the transition state for gas-phase addition of H2 to MoO2Br2 to form MoH(O)(OH)Br2 (on the singlet surface) was studied in ωB97X-D3(BJ), where its magnitude of the imaginary frequency equals 1751 cm-1, its Mo-H distance (additional bond between the two reactants) equals 1.86 Å, its Mo-H Mayer bond order (additional bond between the two reactants) equals 0.25 and its total Hirshfeld charge on the first reactant's atoms equals -0.08 e. Within r2SCAN, Na interstitial at the (0001) I1 stacking fault in GaN (space group P63mc, #186) (net charge +1 e) (remark: not checked against measurements) is found to have a segregation energy (on the lowest site in the fault, negative if bound, from the side of the polar fault on which the guest's energy is lower) of 0.948 eV and a segregation energy (on the lowest site near the fault, negative if bound, from the side of the polar fault on which the guest's energy is lower) of 0.006 eV. Within rev-vdW-DF2//r2SCAN+rVV10, the reaction O-H* + (O)2GaEt* → (O)3Ga* + C2H6 (later ligand exchange; following O-H* + GaEt3 → O-GaEt2* + C2H6 and then O-H* + O-GaEt2* → (O)2GaEt* + C2H6; the grafted Ga is bonded to two O of the surface) on amorphous SiO2 surface with an OH density of 4.1 nm⁻² (1.45 nm² supercell) (remark: r2SCAN+rVV10 missed its lab check on barriers; may be largely strain; one patch of a glass that a learned potential made) is found to have an activation barrier of 1.86 eV and a reverse barrier (from the adsorbed products) of 1.13 eV. The reaction AlMe3 → AlMe2* + Me* (AlMe3 = trimethylaluminium) on bare molybdenum(110) (surface cell area 1.12 nm²) was studied in r2SCAN+rVV10 (remark: this method missed its lab check on barriers; a lower path may exist), where its transition-state energy (relative to the separated reactants) equals -2.06 eV. a single Ti atom on unsupported pristine trigonal-prismatic (1H) monolayer MoS2 at 6% equibiaxial tensile strain (adsorption site, 81-atom periodic sheet) was studied in r2SCAN+rVV10 (remark: the spin state depends on the k-mesh), where its highest filled level relative to the vacuum (on the atom's side) equals -4.75 eV and its lowest empty level relative to the vacuum (on the atom's side) equals -4.47 eV. tetragonal (P42/nmc) HfO2 with Y on 12.5% of the cation sites and Ta on 12.5% of the cation sites (stress-free, one quasi-random Hf24Y4Ta4O64 cell) was studied in HSE06 (remark: the same calculation in r2SCAN+rVV10 missed its lab check; the tetragonal cell is distorted, and is tetragonal only on average; functionals disagree widely), where its mean static permittivity (at fixed strain) equals 47.4, its lowest principal static permittivity (at fixed strain) equals 23.9, its middle principal static permittivity (at fixed strain) equals 43.4 and its highest principal static permittivity (at fixed strain) equals 75.0. Within HSE06 on r2SCAN geometries, a Zn atom (bonded to 4 O; 3.13 Å from the defect) at interstitial H (charge -1; as H on metal; nearest metals Zn at 1.7 Å, Zn at 1.8 Å, In at 2.1 Å, Zn at 3.1 Å and Zn at 3.7 Å) in amorphous In-Zn-O with In:Zn = 1:2 (remark: such values missed their lab check; a learned potential made the glass; usually not the lowest form at this charge) is found to have a quadrupole coupling C_Q of ⁶⁷Zn of 29.8 MHz. Within rev-vdW-DF2, *Rh(C2H5)(PF3)2 → *Rh(C2H4)(PF3)2 + *H on the Al/Rh-terminated RhAl(110) facet (remark: this method missed its lab check) is found to have an activation barrier from the adsorbed reactant of 0.75 eV. Within transition-state theory on r2SCAN+rVV10, the reaction MoO2Cl2 → MoO2Cl* + Cl* at a full inhibitor layer of bis(dimethylamino)dimethylsilane (bound by SiMe2(NMe2)2 → SiC6H17N2* + ½ H2; 1.2 per nm²), less one molecule per cell, on bare Pt(111) (1.67 nm² cell, gas at 10 Pa) (remark: not checked against measurements; with estimated vibrations) is found to have a log10 of the reverse rate constant in s⁻¹ (400 °C) of 10.9 and a log10 of the forward rate per site in s⁻¹, ignoring the reverse reaction (400 °C) of 4.2. the reaction Ti(CH3CH(CH3)O)2(NH)* → Ti(CH3CH(CH3)O)2N* + H* on N/Ti-terminated TiN(100) was studied in RPBE//rev-vdW-DF2 (remark: this method puts whole depositions too far uphill), where its reaction energy (each species adsorbed separately) equals 0.68 eV. splitting of chemisorbed CCCC into adsorbed CCC and adsorbed C on C54-TiSi2(111) terminated by Si was studied in RPBE//rev-vdW-DF2 (remark: the surface itself rearranges), where its activation barrier from the adsorbed reactant equals 1.15 eV. a vacuum-separated ZrO2 (110) slab containing 8 cation layers and constructed from the monoclinic structure (space group P21/c) (each surface carrying 1 added HF per 39 Å²) was studied in r2SCAN+rVV10 (remark: the same calculation in HSE06 missed its lab check; sensitive to the arrangement of H; the k-mesh can miss a band edge), where its ionisation energy (from the bulk band edge, mean of both faces) equals 7.65 eV. An O atom (neighbours Ga at 1.90 Å (which has 3 O), In at 2.07 Å (5 O), In at 2.33 Å (6 O), In at 2.40 Å (5 O); 2.42 Å from the defect) at an O vacancy (charge 0; the missing O was bonded to 2 In and 1 Ga; nearest metals Ga at 1.6 Å, In at 1.8 Å, In at 1.9 Å, In at 3.1 Å and Ga at 3.3 Å) in amorphous 4:2:3 indium-gallium-zinc oxide was studied in r2SCAN ΔSCF (remark: not checked against measurements; a learned potential made the glass), where its core-level O 1s binding-energy shift (relative to its element's mean in the defect-free film) equals 0.31 eV. the (11-26) TB in TaN (WC structure) was studied in PBEsol + Landauer transport (remark: the same calculation in r2SCAN missed its lab check on pure metals' clean boundaries; sensitive to the cell, as the crystal has few channels), where its specific resistance equals 106 fΩ m², its mean electron reflection probability equals 78.1 % and its Landauer conductance per area equals 0.007344 ×10¹⁵ S/m². In_Ni in FM Ni(111) (site depth 2.0 Å) was studied in rev-vdW-DF2, where its height of In above the clean surface's top atoms equals -1.91 Å, its displacement of In from the lattice site equals 0.08 Å, its distance from In to the nearest Ni equals 2.52 Å, its Bader charge of In equals 0.54 e, its change in the slab's magnetic moment equals -2.5 μB and its largest displacement of a host atom equals 0.19 Å. The reaction PH3 → PH2* + H* (opening one of the surface's Si-Si bonds) on Si(100)-(2×1) with Cl-Si-Si-Cl surface dimers (one Cl per dimer atom) (surface cell area 1.18 nm²) was studied in ωB97M-V//r2SCAN+rVV10 (remark: r2SCAN+rVV10 missed its lab check on barriers), where its activation barrier (from the adsorbed state) equals 2.03 eV and its transition-state energy (relative to the separated reactants) equals 1.87 eV.